{"compound": "BiSbSe3", "space_group": "R3m, No. 160", "system": "neutral antisite bismuth on the antimony sublattice (Bi_Sb), under -0.5% of biaxial strain in the (0001) plane, 35-atom cell", "method": "PBE+D3(BJ)", "mean radial shift ⟨Δr⟩ of the defect's first neighbours (negative if inward) [Å]": 0.053, "maximum host-atom displacement [Å]": 0.091}
{"compound": "β-Si3N4(0001) surface", "space_group": "P6_3/m, No. 176", "system": "4.4 Å film", "method": "r²SCAN", "E_vac − E_VBM [eV]": 6.03}
{"compound": "Ga2AsSb", "space_group": "P3m1", "system": "(11-20) surface, 8.4 Å film", "method": "GGA-PBE", "specific surface energy [J m⁻²]": 0.36}
{"compound": "Cs2Te3", "space_group": "Cc, No. 9", "system": "neutral tellurium vacancy defect (v_Te) (5-fold site), 30-atom cell", "method": "GGA-PBE", "calculated largest Eg near the Fermi energy [eV]": 0.441, "calculated HOMO-LUMO energy gap ΔEHL [eV]": 0.441}
{"compound": "ordered Ge0.5SiSn0.5C(11-20) surface", "space_group": "P3m1, No. 156", "system": "5.3 Å film", "method": "GGA-PBE", "E_vac − E_VBM [eV]": 4.53}
{"compound": "Bi2ScTiO6", "space_group": "R3", "method": "r²SCAN", "remark": "doubtful: it includes the strain energy of another functional's geometry", "heat of formation [eV/atom]": -2.38}
{"compound": "alpha-Ti3Au(111) surface", "space_group": "Pm-3m, No. 221", "system": "13.9 Å film", "method": "GGA-PBE", "vacuum work function [eV]": 4.22}
{"compound": "ordered Cd0.5Hg0.5S(11-20) surface", "space_group": "P3m1, No. 156", "system": "4.2 Å film", "method": "SevenNet-l3i5 (machine-learned potential)", "specific surface energy [J m⁻²]": 0.17}
{"compound": "ordered Cd0.2Hg0.8Te(11-20) surface", "space_group": "R3m, No. 160", "system": "6.9 Å film", "method": "DFT-LDA", "calculated minimum vertical band gap [eV]": 1.004, "measured": "bulk Cd0.2Hg0.8Te (alloy, F-43m): band gap 0.16 eV (298 K, optical absorption)"}
{"compound": "ordered Sn0.5Ge0.5O2(001) surface", "space_group": "I4_1/a, No. 88", "system": "5.4 Å film", "method": "r²SCAN", "specific surface energy [J m⁻²]": 0.82}
{"compound": "2H-MoTe2", "system": "2D slab, 1 layer", "method": "r²SCAN", "orientationally averaged effective hole mass (harmonic average) [m0]": 0.637}
{"compound": "ordered Ti0.5Zr0.5N(110) surface", "space_group": "P4/mmm, No. 123", "system": "4.4 Å film", "method": "optB88-vdW", "remark": "doubtful: it includes the strain energy of another functional's geometry", "specific surface energy [J m⁻²]": 1.58}
{"compound": "SnHfS4", "system": "(110) slab, about 8 Å thick ({100} on the underlying cubic axes)", "method": "GGA-PBE", "calculated bandgap energy [eV]": 0.74}
{"compound": "NiPdSi2", "space_group": "P2_1/m, No. 11", "method": "GGA-PBEsol", "unit-cell parameter a [Å]": 5.360, "lattice constant b [Å]": 3.395, "c [Å]": 5.842, "ρ_calc [g/cm^3]": 6.913, "average nearest-neighbor distance [Å]": 2.330, "conventional unit cell angle β [deg]": 90.44}
{"compound": "GeSb2S4", "space_group": "R3m, No. 160", "system": "bromine on the sulfur site (Br_S) (site 2 of 4), 1 in 16", "method": "rev-vdW-DF2", "unit-cell parameter a [Å]": 3.870, "c [Å]": 38.71, "average distance from the dopant site to its 3 nearest neighbors [Å]": 2.977, "relative variation of the volume per atom [%]": 3.115}
{"compound": "B2 NiMn", "space_group": "Pm-3m", "method": "WC", "DOS within ~0.4 eV of EF [states/eV per atom]": 0.808, "spin polarization near EF [%]": -39.40, "maximum local spin moment [μ_B]": 3.366}
{"compound": "GaIn2As2Sb(100) surface", "space_group": "Imm2, No. 44", "system": "8.6 Å film", "method": "PET-OMat-S+D3(BJ) (machine-learned potential)", "specific surface energy [J m⁻²]": 0.65}
{"compound": "skutterudite Os4EuSb12", "method": "GGA-PBE", "remark": "doubtful", "DOS within ~0.4 eV of EF [states/eV per atom]": 0.567, "spin polarization near EF [%]": 26.93}
{"compound": "LiB2C4(010) surface", "space_group": "Amm2, No. 38", "system": "3.9 Å film", "method": "RPBE", "vacuum work function [eV]": 5.08}
{"compound": "Al2NP(11-20) surface", "space_group": "P3m1, No. 156", "system": "7.0 Å film", "method": "HSE", "calculated bandgap energy [eV]": 2.40}
{"compound": "Mo5WTaP7", "space_group": "P3m1, No. 156", "system": "neutral antisite tantalum on the phosphorus sublattice (Ta_P) (site 3 of 7), 42-atom cell, from the pure elements", "method": "r²SCAN", "remark": "doubtful: it includes the strain energy of another functional's geometry", "defect formation enthalpy ΔHf [eV]": 4.17}
{"compound": "PtHfS2Te2", "space_group": "Pm, No. 6", "method": "PBE+D3(BJ)", "V/N [A^3/atom]": 23.1}
{"compound": "TiMnAsSb(11-20) surface", "space_group": "P3m1, No. 156", "system": "5.6 Å film", "method": "GGA-PBE", "DOS within ~0.2 eV of EF [states/eV per atom]": 0.725, "spin polarization near EF [%]": 22.91, "maximum local spin moment [μ_B]": 3.408}
{"compound": "ZrTe2", "space_group": "P-3m1, No. 164", "system": "2D slab, 2 layers", "method": "PBE+D3(BJ)", "energy of cleavage [J m⁻²]": 0.60}